Formula & Space group & Theory & Energy above hull [meV/atom] & Cohesive energy [eV/atom] & Density [g/cm³] & Formation energy with spin-orbit coupling [eV/atom] \\
\hline
BaO$_6$RuTa & P312 & r²SCAN & 47 & 6.13 & 6.19 & -2.427 \\